DFT results

Calculations on HfNi<sub>2</sub>As<sub>2</sub> (11-20) (space group P-3m1) (thickness t = 7.9 Å) with vdW-DF-C09 yield a calculated band gap of 0.00 eV.